Simulation summary

Formula & Symmetry & Case & Method & Remark & E$_f$ [eV] \\
\hline
NbZr$_4$N$_5$ & R-3m & neutral nitrogen vacancy (site 3 of 3), vs. pure elements, 30 atoms/cell & PET-OMat-S (machine-learned potential) & - & 3.26 \\
LaYOs4 & F-43m & neutral La vacancy, 48-atom cell, from the pure elements & r²SCAN+SOC & doubtful: it includes the strain energy of another functional's geometry & 3.29 \\
MgLi$_2$Si & F-43m & neutral lithium vacancy (next to 4 Li and 4 Mg), vs. pure elements, 64 atoms/cell & LAK & doubtful: it includes the strain energy of another functional's geometry & 0.11 \\
W$_3$NbSSe$_7$ & Pm & neutral selenium vacancy (site 2 of 7), vs. pure elements, 24 atoms/cell & r²SCAN+rVV10 & - & 3.50 \\
CuAgBaSb$_2$ & P4/nmm & neutral antimony vacancy (5-fold site), vs. pure elements, 30 atoms/cell & GAM & doubtful: it includes the strain energy of another functional's geometry & 1.19 \\
B2 MoW & - & neutral tungsten vacancy, 32-atom host supercell, Mo-rich regime & PBEsol & - & 3.15 \\
La$_2$AsTe & P4/mmm & neutral tellurium self-interstitial, vs. pure elements, 32 atoms/cell & HSE06 & doubtful: it includes the strain energy of another functional's geometry & 1.00 \\
SnAg$_3$ & I4/mmm & neutral silver vacancy (site 2 of 2), 32-atom host supercell, Ag-rich regime & MACE-MPA-0 (machine-learned potential) & - & 0.37 \\